Simulation summary

With RPBE//rev-vdW-DF2, we obtain for the reaction RuCp2* → Ru(cyclo[CCHCHCHCH])(Cp)* + H* on Al-terminated RuAl(100) precovered with 6.2 CH3 per nm² (1.61 nm² cell) (remark: the reactant is unbound in this method, so this means little) a forward barrier E_a,fwd, referenced to the adsorbed reactant of 1.75 eV.

With optB88-vdW//rev-vdW-DF2, we obtain for splitting of Pt(CH2CHCH2)(CH2CHCH)* into co-products Pt(CH2CHCH2)* and CH2CHCH* on the (111) face of platinum (remark: the same calculation in rev-vdW-DF2 missed its lab check) a forward barrier E_a,fwd, referenced to the adsorbed reactant of 0.34 eV.

Calculations on the reaction Ir(EtCp)(CO)2* → Ir(CO)2* + (EtCp)* on Ir(111) precovered with 7.4 O per nm² (1.61 nm² cell) with rev-vdW-DF2 (remark: this method missed its lab check on clean surfaces' barriers) yield a forward barrier E_a,fwd, referenced to the adsorbed reactant of 0.44 eV, an E_TS relative to the gas-phase reactant of -1.58 eV and a transition-state destabilization relative to the clean surface, both energies referenced to the gas (positive = less stable) of 1.67 eV.

With optB88-vdW//rev-vdW-DF2, we obtain for the reaction Al(CH3CH(CH2)CH3)(Cp)* → Al(Cp)* + CH3CH(CH2)CH3* on Al/Cu-terminated η2-CuAl(001) (axes b < c < a) (remark: the same calculation in rev-vdW-DF2 missed its lab check) a forward barrier E_a,fwd, referenced to the adsorbed reactant of 0.43 eV.

Calculations on the reaction Rh(Me-amd)(CO)2* → Rh(CO)2* + Me-amd* on Rh(111) precovered with 23.5 B per nm² (1.57 nm² cell, Me-amd: N,N'-dimethylacetamidinate) with RPBE//rev-vdW-DF2 (remark: the surface itself rearranges; an adsorbed state may be short-lived; the layer has a lower arrangement that the search missed; the search may have missed a lower arrangement of the layer; DFT didn't follow the whole path; the top lies below the separated reactants or products) yield a forward barrier E_a,fwd, referenced to the adsorbed reactant of -0.07 eV.

Calculations on H2O* → OH* + H* on Mo(321) precovered with 7.2 Br/nm² (periodic surface cell of 1.11 square nanometres) with RPBE//rev-vdW-DF2 yield a forward barrier E_a,fwd, referenced to the adsorbed reactant of 0.65 eV, a reverse activation barrier from the separately adsorbed products of 1.66 eV and a transition-state destabilization relative to the clean surface, both energies referenced to the gas (positive = less stable) of 0.46 eV.

Calculations on the Ru(acac)2(CO)2* → Ru(CH3C(O)CHC(CH2)O)(acac)(CO)2* + H* step on Ru(10-15) with 4.1 CH3 per 100 Å² preadsorbed (1.69 nm² cell, acac: acetylacetonate) with optB88-vdW//rev-vdW-DF2 (remark: the same calculation in rev-vdW-DF2 missed its lab check on clean surfaces' barriers) yield a forward barrier E_a,fwd, referenced to the adsorbed reactant of 0.68 eV.

With r2SCAN+rVV10//rev-vdW-DF2, we obtain for the reaction SiCH3* → CH3* + Si* on Co/Si-terminated CoSi2(110) (remark: the same calculation in rev-vdW-DF2 missed its lab check) a forward barrier E_a,fwd, referenced to the adsorbed reactant of 1.89 eV.